Calculated properties

According to hybrid DFT (HSE06), NbMo$_2$ (space group Cmcm, No. 63) (at 2 GPa) (remark: without LO-TO splitting) has a highest phonon wavenumber at q = 0 (without LO–TO splitting) of 275 cm^-1.

At the hybrid DFT (HSE06) level, BaCuGe$_3$ (space group I4mm, No. 107) (on the lattice of BaAuGe3) (remark: without LO-TO splitting) shows a highest phonon wavenumber at q = 0 (without LO–TO splitting) of 201 cm^-1.

According to DFT (PBEsol), Y2Sc2AlN5 (space group R3m) (-2% uniaxial strain along [1-100]) (remark: without LO-TO splitting) has a highest phonon wavenumber at q = 0 (without LO–TO splitting) of 648 cm^-1.

At the DFT (PBEsol) level, Ga$_5$AlAs$_6$ (space group P31m, No. 157) (remark: without LO-TO splitting) shows a highest phonon wavenumber at q = 0 (without LO–TO splitting) of 346 cm^-1.